Simulation summary

Crystal & Space group & Theory & ρ × λ (worst axis) [×10⁻¹⁶ Ω m²] & Spin polarization P of the electric current [%] \\
\hline
Mn$_2$Se$_6$Tl$_3$V & C2/m & r²SCAN & 52.5 & 48 \\